First-principles data

With LAK on r2SCAN geometries, we obtain for an O atom (bonded to 2 In and 1 Ga at 1.88 to 2.13 Å) in amorphous In-Ga-O with In:Ga = 3:1 (quenched, defect-free, sample ID 8) (remark: such values missed their lab check; a learned potential made the glass) a ¹⁷O quadrupolar coupling constant C_Q of 3.28 MHz.